First-principles data

Within HSE06 hybrid DFT, CdAsP (space group I212121) is found to have a ΔH_f of -0.13 eV atom⁻¹.